Computed values

Within EAM (force field), Co2AgCu (space group Cm) is found to have a shear modulus (Hill average) of 40.89 GPa, a Young's modulus (Hill average) of 111.4 GPa, a highest zone-centre vibration of the computed cell of 274.3 cm⁻¹, an energy relative to the P4mm order of 4.506 meV/atom, a Poisson's ratio (Hill average) of 0.363 and a longitudinal speed of sound in a polycrystal of 4.551 km/s.

Within hybrid DFT (HSE06), SrMgAl3 (space group I-4m2, tetragonal) is found to have a lowest optical phonon at the zone centre (negative if imaginary) of 119.7 cm⁻¹.